DFT results

Crystal	Space group	Theory	Cell volume per atom [Å³ per atom]
W3S4Se2	Cm, monoclinic	PBE+D3(BJ)	18